Calculated properties

When CaFeIrGe2 (I-4m2) (+1.5% biaxial strain in the (100) plane) is calculated with DFT-PBEsol, the D(E) averaged from about 0.2 eV below to about 0.2 eV above EF is 0.742 states/eV per atom, the spin polarization near the Fermi level is -54.64 %, the highest spin magnetic moment among all atomic sites is 0.983 Bohr magnetons, the strain energy is 4.788 meV/atom and the avg. in-plane stress (+ = tension) is 2.910 GPa. We ran DFT-PBEsol on ScFe2Ga4 (I4/mmm) (at 6 GPa) and found that its D(E) averaged from about 0.2 eV below to about 0.2 eV above EF is 0.598 states/eV per atom, its spin polarization near the Fermi level is -4.74 %, its highest spin magnetic moment among all atomic sites is 1.644 Bohr magnetons, its magnetocrystalline anisotropy per atom (positive favours an easy axis over an easy plane) is -0.095 meV/atom, its MAE density (easy axis if positive) is -1.125 MJ/m³ and its atomic orbital magnetic moment (most magnetic element) is 0.038 Bohr magnetons. We ran DFT-HSE06 on ZrTi5C4 (P3m1) and found that its D(E) averaged from about 0.2 eV below to about 0.2 eV above EF is 0.213 states/eV per atom. We ran DFT-PBEsol on MoAg4 (I4/mmm) (on the lattice of MoPt4) (remark: doubtful) and found that its D(E) averaged from about 0.2 eV below to about 0.2 eV above EF is 0.407 states/eV per atom. We ran BLYP on Mg3Ag4Al (I4/mmm) and found that its D(E) averaged from about 0.2 eV below to about 0.2 eV above EF is 0.224 states/eV per atom. We ran vdW-DF3-opt1 on LaIrPdSb2 (P4/nmm) and found that its D(E) averaged from about 0.2 eV below to about 0.2 eV above EF is 0.407 states/eV per atom. We ran DFT-PBEsol on W2Mo5Co (Pmmm) and found that its D(E) averaged from about 0.2 eV below to about 0.2 eV above EF is 0.832 states/eV per atom, its spin polarization near the Fermi level is -20.22 %, its Voigt–Reuss–Hill shear modulus is 114.1 GPa, its modulus of elasticity (Hill average) is 301.2 GPa, its highest spin magnetic moment among all atomic sites is 1.231 Bohr magnetons and its isotropic Poisson ratio (VRH) is 0.320. We ran DFT-PBEsol on U2Cu2In (P4/mbm) (remark: not the ground state) and found that its D(E) averaged from about 0.2 eV below to about 0.2 eV above EF is 2.133 states/eV per atom, its spin polarization near the Fermi level is 64.17 %, its elastic constant C11 is 76.02 GPa, its elastic constant C12 is 163.8 GPa, its elastic constant C13 is 76.18 GPa and its elastic constant C33 is 159.9 GPa. When La2Rh4PtBi3 (P-4m2) is calculated with DFT-PBEsol, the D(E) averaged from about 0.2 eV below to about 0.2 eV above EF is 0.490 states/eV per atom, the Voigt–Reuss–Hill shear modulus is 28.59 GPa, the modulus of elasticity (Hill average) is 79.24 GPa, the elastic constant C11 is 141.8 GPa, the elastic constant C12 is 104.7 GPa and the elastic constant C13 is 99.25 GPa. When ScAsSb (P4/nmm) is calculated with DFT-PBEsol (remark: doubtful), the D(E) averaged from about 0.2 eV below to about 0.2 eV above EF is 0.592 states/eV per atom. We ran DFT (LDA) on Hf5Os4Co (P4/mmm) and found that its D(E) averaged from about 0.2 eV below to about 0.2 eV above EF is 0.401 states/eV per atom. When Nb2Ru (P-3m1) is calculated with DFT-PBEsol, the D(E) averaged from about 0.2 eV below to about 0.2 eV above EF is 0.480 states/eV per atom, the Voigt–Reuss–Hill shear modulus is 96.49 GPa, the modulus of elasticity (Hill average) is 254.7 GPa, the elastic constant C11 is 354.9 GPa, the elastic constant C12 is 164.9 GPa and the elastic constant C13 is 184.6 GPa. We ran DFT (LDA) on Co4LiIn3 (P4/mmm) and found that its D(E) averaged from about 0.2 eV below to about 0.2 eV above EF is 0.999 states/eV per atom, its spin polarization near the Fermi level is -46.69 % and its highest spin magnetic moment among all atomic sites is 1.048 Bohr magnetons. When HfTiVSe6 (Cm) (+1.5% uniaxial strain along [010]) is calculated with rev-vdW-DF2, the D(E) averaged from about 0.2 eV below to about 0.2 eV above EF is 0.554 states/eV per atom, the spin polarization near the Fermi level is 69.61 %, the highest spin magnetic moment among all atomic sites is 1.145 Bohr magnetons, the strain energy is 1.401 meV/atom and the uniaxial tensile stress (negative in compression) is 1.393 GPa. When CdHgSn2S4 (Fmm2) (on the lattice of CdHgZn2S4) is calculated with DFT-r2SCAN, the D(E) averaged from about 0.2 eV below to about 0.2 eV above EF is 0.265 states/eV per atom. We ran AM05 on CdPd5AlGa (I4mm) and found that its D(E) averaged from about 0.2 eV below to about 0.2 eV above EF is 0.348 states/eV per atom. When KBa2PtO6 (P4/mmm) is calculated with v2-sregTM (remark: doubtful), the D(E) averaged from about 0.2 eV below to about 0.2 eV above EF is 1.149 states/eV per atom. When AuCu2GeTe4 (I-42m) (+2% biaxial strain in the (001) plane) is calculated with DFT (LDA), the D(E) averaged from about 0.2 eV below to about 0.2 eV above EF is 0.504 states/eV per atom. When Pt5Ni4Co (P4/mmm) (+1.8% shear strain between [110] and [001]) is calculated with DFT-r2SCAN, the D(E) averaged from about 0.2 eV below to about 0.2 eV above EF is 0.959 states/eV per atom, the spin polarization near the Fermi level is -61.43 % and the highest spin magnetic moment among all atomic sites is 2.139 Bohr magnetons. When δ-VN is calculated with DFT-r2SCAN, the D(E) averaged from about 0.2 eV below to about 0.2 eV above EF is 0.809 states/eV per atom and the mean Fermi velocity ⟨vF⟩ is 4.452 10⁵ m/s. We ran optB88-vdW+SOC on Cr2Ru3Al (P4/mmm) and found that its D(E) averaged from about 0.2 eV below to about 0.2 eV above EF is 0.936 states/eV per atom, its highest spin magnetic moment among all atomic sites is 1.450 Bohr magnetons and its maximum absolute local orbital moment is 0.022 Bohr magnetons. When Ba2Au3In4Ga (P-4m2) is calculated with r2SCAN+rVV10, the D(E) averaged from about 0.2 eV below to about 0.2 eV above EF is 0.514 states/eV per atom. When Pt3Ge (P63/mmc) (on the lattice of Ni3Ge) is calculated with DFT-r2SCAN, the D(E) averaged from about 0.2 eV below to about 0.2 eV above EF is 0.420 states/eV per atom. When Ti2PdNiSi4 (Pm) (on the lattice of Hf2PdNiSi4) is calculated with DFT (LDA), the D(E) averaged from about 0.2 eV below to about 0.2 eV above EF is 0.654 states/eV per atom. When HfMoSi3C5 (P3m1) is calculated with WC (remark: doubtful: the average over energy may be far from the value at the Fermi level itself, and can even change the other way), the D(E) averaged from about 0.2 eV below to about 0.2 eV above EF is 0.367 states/eV per atom. We ran DFT-PBEsol on TiFeCo4 (F-43m) and found that its D(E) averaged from about 0.2 eV below to about 0.2 eV above EF is 1.091 states/eV per atom, its spin polarization near the Fermi level is -58.25 % and its highest spin magnetic moment among all atomic sites is 2.718 Bohr magnetons. When TlInSe (C2/m) (+0.5% biaxial strain in the (001) plane) is calculated with DFT-r2SCAN, the D(E) averaged from about 0.2 eV below to about 0.2 eV above EF is 0.153 states/eV per atom. When SnGe3 (P-4m2) is calculated with HSEsol, the D(E) averaged from about 0.2 eV below to about 0.2 eV above EF is 0.014 states/eV per atom. We ran DFT-r2SCAN on Ir7Ni (Fm-3m) (+3% uniaxial strain along [110]) and found that its D(E) averaged from about 0.2 eV below to about 0.2 eV above EF is 0.837 states/eV per atom, its spin polarization near the Fermi level is -10.00 % and its highest spin magnetic moment among all atomic sites is 1.101 Bohr magnetons. When Sc5Ag4Al (P4/mmm) is calculated with r2SCAN+SOC, the D(E) averaged from about 0.2 eV below to about 0.2 eV above EF is 0.653 states/eV per atom. When ScPtAgAl (F-43m) is calculated with DFT-HSE06, the D(E) averaged from about 0.2 eV below to about 0.2 eV above EF is 0.379 states/eV per atom, the mean Fermi velocity ⟨vF⟩ is 7.100 10⁵ m/s, the Voigt–Reuss–Hill shear modulus is 30.86 GPa, the modulus of elasticity (Hill average) is 85.98 GPa, the elastic constant C11 is 164.1 GPa and the elastic constant C12 is 118.8 GPa. We ran DFT-r2SCAN on Zn2InSb2 (Fmm2) and found that its D(E) averaged from about 0.2 eV below to about 0.2 eV above EF is 0.285 states/eV per atom and its relative energy vs. the P-3m1 polymorph is 53.98 meV/atom.